Simulation summary

Calculations on the Al2B3P4As(11-20) surface (R3m) (3.5 Å thick film) with HSE06 hybrid DFT yield a calculated minimum direct band gap of 1.680 eV.
Calculations on ordered CaCuAs0.5Sb0.5 (P-6m2) with HSE06 hybrid DFT (remark: doubtful) yield a calculated minimum direct band gap of 0.600 eV.
When RhAs2 (P21/c) is measured, the optical gap is 1.15 eV (powder, 298 K, diffuse reflectance). Calculations on RhAs2 (P21/c) with HSE06 hybrid DFT yield a calculated minimum direct band gap of 0.790 eV.
With HSE06+D3(BJ), we obtain for a 2D sheet of YClBr2 (C2/m) (5-layer) a calculated minimum direct band gap of 5.113 eV.
Calculations on the Ca2Ti3O8(110) surface (C2/m) (10.4 Å thick film) with DFT (PBEsol) yield a calculated minimum direct band gap of 2.969 eV.
With DFT (PBEsol), we obtain for the MgCd2STe2(010) surface (Cm) (8.8 Å thick film) a calculated minimum direct band gap of 1.916 eV.
Calculations on the (010) surface of In2B2PAs3 (Cm) (9.3 Å film) with HSE12s yield a calculated minimum direct band gap of 1.025 eV.
With N12-SX, we obtain for the K2CaBr4(100) surface (C2/m) (18.3 Å thick film) a calculated minimum direct band gap of 5.277 eV.
Calculations on a 2D sheet of ScInTe3 (Cmc2_1) (1-layer slab) with HSE03 yield a calculated minimum direct band gap of 1.269 eV.
Calculations on ordered BeSn0.5Ge0.5P2 (I-4) with HSE06 hybrid DFT yield a calculated minimum direct band gap of 1.875 eV and an orientationally averaged effective hole mass (harmonic average) of 0.256 m_e.
With HSE06+D3, we obtain for ordered PtS0.5Se1.5 (Pm) a calculated minimum direct band gap of 0.725 eV.
Calculations on the AgVF6(100) surface (C2/m) (11.8 Å thick film) with r2SCAN meta-GGA yield a calculated minimum direct band gap of 1.012 eV.